Simulation summary

Task: estimate the a learned potential result for lanthanum zirconium nitride (LaZr2N3) [P-3m1].
Answer: MLIP-relaxed energy of the most stable alternative polymorph from a structure search relative to the MLIP-relaxed crystal 18 meV/atom